compound & space group & functional & result \\
\hline
Rh6HfSiP3 & P-6 & DFT-r2SCAN & shortest Rh–P distance 2.22 Å; shortest Rh–Si distance 2.45 Å; shortest Hf–P distance 2.88 Å \\
alpha-stannous sulfide & - & r2SCAN+rVV10 & shortest Sn–S distance 2.64 Å \\
Ag5MgSr & I-4m2 & DFT-r2SCAN & shortest Mg–Ag distance 2.74 Å; NN Ag–Ag separation 2.81 Å; shortest Sr–Ag distance 3.15 Å \\
Aurivillius-phase Ti3Bi2La2O12 & - & DFT-r2SCAN & shortest Ti–O distance 1.77 Å; shortest Bi–O distance 2.29 Å; shortest La–O distance 2.53 Å \\
Zn4Au5Zr & P4/mmm & DFT-r2SCAN & shortest Au–Zn distance 2.73 Å; shortest Zr–Au distance 2.96 Å \\
Al2Ni7Y3 & R-3m & DFT-r2SCAN & shortest Ni–Al distance 2.42 Å; NN Ni–Ni separation 2.48 Å; shortest Y–Ni distance 2.91 Å; shortest Y–Al distance 2.96 Å \\
Ag2ScY & Fm-3m & DFT-r2SCAN & shortest Sc–Ag distance 3.05 Å; shortest Y–Ag distance 3.05 Å \\
Cu3NiTi2 & Fddd & DFT-r2SCAN & shortest Ti–Cu distance 2.49 Å; shortest Ti–Ni distance 2.49 Å; NN Cu–Cu separation 2.52 Å \\
Cu2Bi5O12 & C2/m & DFT-r2SCAN & shortest Cu–O distance 1.97 Å; shortest Bi–O distance 2.13 Å \\
Ag2Ga & P-62m & DFT-r2SCAN & shortest Ag–Ga distance 2.71 Å \\
NiW3P6O24 & P1 & r2SCAN+U & shortest P–O distance 1.47 Å; shortest W–O distance 1.88 Å; shortest Ni–O distance 2.02 Å \\
VYCa2O6 & P21/c & DFT-r2SCAN & shortest V–O distance 1.87 Å; shortest Y–O distance 2.22 Å; shortest Ca–O distance 2.33 Å \\
pyrochlore Rh2Lu2O7 & - & DFT-r2SCAN & shortest Rh–O distance 1.98 Å; shortest Lu–O distance 2.17 Å \\
C20H18Fe3N4O18 & P-1 & r2SCAN+rVV10 & shortest Fe–O distance 1.99 Å \\
FeBaCl4 & I4122 & r2SCAN+U+rVV10 & shortest Fe–Cl distance 2.31 Å; shortest Ba–Cl distance 3.10 Å \\
InAuPtPd & Pmmm & DFT-r2SCAN & shortest Pd–Au distance 2.84 Å; shortest Pt–In distance 2.84 Å \\
YMn6Ga2Sn4 & P6/mmm & DFT-r2SCAN & shortest Mn–Ga distance 2.62 Å; shortest Mn–Sn distance 2.89 Å; NN Sn–Sn separation 2.93 Å; shortest Y–Sn distance 3.00 Å \\
EuNpO4(OH)·H2O & P-1 & DFT-r2SCAN & shortest O–H distance 0.97 Å; shortest Np–O distance 1.89 Å; shortest Eu–O distance 2.36 Å \\
SrCoIO6 & P312 & DFT-r2SCAN & shortest I–O distance 1.89 Å; shortest Co–O distance 1.91 Å; shortest Sr–O distance 2.51 Å \\
SrCrO4 & I41/amd & DFT-r2SCAN & shortest Cr–O distance 1.64 Å; shortest Sr–O distance 2.54 Å \\
URbOBr4 & C2/m & r2SCAN+rVV10 & shortest U–O distance 2.06 Å; shortest U–Br distance 2.73 Å; shortest Rb–Br distance 3.47 Å \\
Th8In & I4/mmm & DFT-r2SCAN & shortest Th–In distance 3.50 Å; NN Th–Th separation 3.51 Å \\
La2Zn3GaGe4 & P-4m2 & DFT-r2SCAN & shortest Zn–Ge distance 2.45 Å; shortest Ga–Ge distance 2.59 Å; shortest La–Ge distance 3.28 Å \\
AuRh2Mg2Sc5 & P4/mbm & DFT-r2SCAN & shortest Sc–Rh distance 2.61 Å; shortest Sc–Au distance 2.92 Å; shortest Mg–Rh distance 3.04 Å \\